formula	space group	system	method	result
Nb5Te4	I4/m	Lu substituting for Nb (7-fold site), 1 in 15	PBEsol	energy of substitution -1.04 eV
InSnVBr6	P312	substitutional Cd on the In site, site fraction 1/6	PBEsol	total magnetization of the cell 13 μ_B; largest local magnetic moment (spin contribution) 2.068 μ_B